With mBJ, we obtain for ScGaAl2N4 [P4mm] (at 6 GPa) a theoretical band gap of 1.7 eV.
Calculations on In2Ti5W [I4/mmm] with HSE06 yield a theoretical band gap of 0.0 eV.
With HSE12, we obtain for CdHgSTe [Cm] a theoretical band gap of 0.9 eV.
With GW (G₀W₀@r2SCAN), we obtain for Cl3Ga [P-1] (at 1.5 GPa) a theoretical band gap of 6.7 eV.
With HSE06, we obtain for CdHgS4Zn2 [Cm] (-0.75% uniaxial strain along [010]) a theoretical band gap of 2.0 eV.
Calculations on Zr2SSeTe2 [P3m1] (+1.6% uniaxial strain along [11-20]) with HSE12s+SOC yield a theoretical band gap of 0.0 eV.
With r²SCAN, we obtain for Br2F4GeRb2 [I4/mmm] (+0.75% biaxial strain in the (100) plane) a theoretical band gap of 4.5 eV.
Calculations on AlGaGe2Sr2Zn4 [Amm2] with OFR2 yield a theoretical band gap of 0.0 eV.
Calculations on MoNi [Pmma] with HISS yield a theoretical band gap of 0.0 eV.
Calculations on CTaZr [R3m] with PBEsol yield a theoretical band gap of 0.0 eV.
With PBEsol, we obtain for BiSbOSe2 [Cmc21] a theoretical band gap of 0.5 eV.
Calculations on In2Sc [P6/mmm] with PBEsol yield a theoretical band gap of 0.0 eV.
With HSE06, we obtain for LaAg2InO4 [P-3m1] a theoretical band gap of 1.8 eV.
Calculations on AlAs4In3 [I-42m] with PBEsol yield a theoretical band gap of 0.2 eV.
With GFN1-xTB (tight binding), we obtain for Ag3I4Li [I-42m] (+2% biaxial strain in the (001) plane) a theoretical band gap of 2.9 eV.
With vdW-DF-C09, we obtain for MoTe6Ti2 [C2/m] a theoretical band gap of 0.0 eV.
With HLE16, we obtain for Ge2O8TiZr [Immm] a theoretical band gap of 1.6 eV.
Calculations on CsH2P [Cm] with HSE06 yield a theoretical band gap of 2.7 eV.
Calculations on S4SbSc4 [I4/m] (on the lattice of Sc4AsS4) with HSE06 yield a theoretical band gap of 0.0 eV.
With r2SCAN+D3(BJ)-ATM, we obtain for spinel MgO4V2 (+1% biaxial strain in the (001) plane) (remark: not the ground state) a theoretical band gap of 0.0 eV.
With DD-RSH-CAM, we obtain for Be3Se4Zn [P-43m] a theoretical band gap of 4.0 eV.
With evGW@r2SCAN, we obtain for Bi2O6TiZn [R3] a theoretical band gap of 4.5 eV.
With TASK, we obtain for AlGaN2 [P4/nmm] (2 + 2 superlattice) a theoretical band gap of 3.5 eV.
Calculations on Mg3BN3 [P63/mmc] (+1.5% uniaxial strain along [1-100]) with SCAN0 yield a theoretical band gap of 3.3 eV.
Calculations on Ca4Zn [I4/mmm] (on the lattice of Sr4Zn) with HSE06 yield a theoretical band gap of 0.0 eV.
Calculations on BBrGe2O3 [P321] with DSH yield a theoretical band gap of 4.5 eV.
With PBEsol+DMFT, we obtain for MgNi2P2Y [P-3m1] a theoretical band gap of 0.0 eV.
With PBEsol, we obtain for NbRuTa2 [P4/mmm] (-2.25% biaxial strain in the (100) plane) a theoretical band gap of 0.0 eV.
Calculations on CdTe4Zn3 [P-4m2] with HSE06 yield a theoretical band gap of 1.9 eV.
Calculations on HfNi2Si2 [I4/mmm] with HSE06 yield a theoretical band gap of 0.0 eV.
With HSE12s, we obtain for CuHf3N4 [Pm-3m] a theoretical band gap of 0.0 eV.
Calculations on As2NiPdZn2 [P-4m2] (-1.5% uniaxial strain along [100]) with HSE06 yield a theoretical band gap of 0.0 eV.